Computed values

PBE0-D3(BJ)//ωB97X-D3(BJ) run on gas-phase dissociative ionization e⁻ + AlMe(NMe2) → Al(NMe2) + CH3⁺ + 2 e⁻ (remark: not checked against measurements) finished: thermochemical threshold at 0 K = 11.74 eV
r²SCAN-D4//ωB97X-D3(BJ) run on gas-phase dissociative electron attachment e⁻ + CH2SiMe3 → CH3Si(CH)(CH3)2 + H⁻, parent molecule: trimethylsilylmethyl radical (remark: not checked against measurements) finished: thermochemical threshold at 0 K = 3.61 eV
ωB97M-V//ωB97X-D3(BJ) run on gas-phase dissociative ionization e⁻ + Ga(MeCp)Me → Ga(MeCp) + CH3⁺ + 2 e⁻ (remark: not checked against measurements) finished: thermochemical threshold at 0 K = 10.02 eV
PBE0-D3(BJ)//ωB97X-D3(BJ) run on gas-phase dissociative ionization e⁻ + AlH2(NEtMe2) → AlH(NEtMe2)⁺ + H + 2 e⁻ (remark: not checked against measurements) finished: thermochemical threshold at 0 K = 8.50 eV
B2GP-PLYP-D3(BJ)//ωB97X-D3(BJ) run on Cl⁻ formation from gaseous ScCl3(AsH3) by electron-induced ion-pair dissociation, leaving ScCl2(AsH3)⁺ (remark: not checked against measurements) finished: thermochemical threshold at 0 K = 8.08 eV
r²SCAN-D4//ωB97X-D3(BJ) run on PdO⁻ + OH channel of dissociative attachment to PdO(OH) in the gas phase (remark: not checked against measurements) finished: thermochemical threshold at 0 K = 1.32 eV
PBE0-D3(BJ)//ωB97X-D3(BJ) run on gas-phase dissociative ionization e⁻ + ZrF2(NMe2) → ZrF(NMe2)⁺ + F + 2 e⁻ (remark: not checked against measurements) finished: thermochemical threshold at 0 K = 12.94 eV
r²SCAN-D4//ωB97X-D3(BJ) run on the gas-phase dissociative electron attachment e⁻ + C5Me5 → C9H12 (SMILES CC1=C(C)C(C)=C(C)[C]1) + CH3⁻, parent molecule: pentamethylcyclopentadienyl radical (remark: not checked against measurements) finished: thermochemical threshold at 0 K = 4.32 eV
CCSD(T)//ωB97X-D3(BJ) run on gas-phase dissociative electron attachment e⁻ + EtOH → C2H5 + OH⁻, parent molecule: ethanol (remark: not checked against measurements) finished: thermochemical threshold at 0 K = 2.18 eV
r²SCAN-D4//ωB97X-D3(BJ) run on gas-phase dissociative electron attachment e⁻ + SiH2(OMe)2 → SiH(OMe)2⁻ + H (remark: not checked against measurements) finished: thermochemical threshold at 0 K = 2.71 eV
ωB97M-V//ωB97X-D3(BJ) run on dissociative electron capture by SnF to give Sn + F⁻ in the gas phase (remark: not checked against measurements; an atom's spin-orbit lowering may be too small) finished: thermochemical threshold at 0 K = 1.59 eV
PBE0-D3(BJ)//ωB97X-D3(BJ) run on gas-phase dissociative electron attachment e⁻ + SnH2(NMe2) → SnH2⁻ + NMe2 (remark: not checked against measurements) finished: thermochemical threshold at 0 K = 0.36 eV